First-principles data

formula  space group  case  method  remark  overall reaction energy per atom removed [eV]
LaF3(0001)  -  reaction La* + 3 F* + Hhfac(g) → La vacancy + LaF2(hfac)(g) + HF(g) at a top La atom (originally bonded to 9 F), 1.33 nm² slab cell  ωB97M-V//r2SCAN+rVV10  r2SCAN+rVV10 missed its lab check on which materials etch  5.89
bulk LiF  Fm-3m  etch reaction LiF(s) + CH3CN(g) → LiF(CH3CN)(g)  r2SCAN+rVV10  -  2.19
MnCl2(10-14)  -  reaction Mn* + 2 Cl* + 2 Hacac(g) → Mn vacancy + Mn(acac)2(g) + 2 HCl(g) at a top Mn atom (originally bonded to 5 Cl), 1.58 nm² slab cell  RPBE//r2SCAN+rVV10  r2SCAN+rVV10 missed its lab check on which materials etch  1.29
HfF4 in amorphous form  -  reaction Hf* + 4 F* + 4 SiCl4(g) → Hf vacancy + HfCl4(g) + 4 SiFCl3(g) at a top Hf atom (originally bonded to 6 F), 1.39 nm² slab cell  RPBE//r2SCAN+rVV10  r2SCAN+rVV10 missed its lab check on which materials etch; one site of one small amorphous model  -0.24
fluorinated (111) facet of bixbyite In2O3 carrying 3.4 F per square nanometre  -  reaction In* + 3 F* + 3 Si(CH3)3(OCH3)(g) → In vacancy + In(OCH3)3(g) + 3 SiF(CH3)3(g) at a top In atom (originally bonded to 3 O and 3 F), 1.78 nm² slab cell  rev-vdW-DF2//r2SCAN+rVV10  r2SCAN+rVV10 missed its lab check on which materials etch  4.96
crystalline NiCl2  R-3m  etch reaction NiCl2(s) + 2 HCOOH(g) → Ni(HCOO)2(g) + 2 HCl(g)  RPBE//r2SCAN+rVV10  only r2SCAN+rVV10 has a lab check's verdict; another spin state is close in energy  1.70
β-ZrF4(100) surface  -  reaction Zr* + 4 F* + Ga(NMe2)3(g) → Zr vacancy + ZrF3(NMe2)(g) + GaF(NMe2)2(g) at a top Zr atom (originally bonded to 6 F), 1.54 nm² slab cell  r2SCAN+rVV10  this method missed its lab check on which materials etch  3.84
HfF4(100)  -  reaction Hf* + 4 F* + 2 SiBr4(g) → Hf vacancy + HfF2Br2(g) + 2 SiFBr3(g) at a top Hf atom (originally bonded to 6 F), 1.52 nm² slab cell  RPBE//r2SCAN+rVV10  r2SCAN+rVV10 missed its lab check on which materials etch  0.34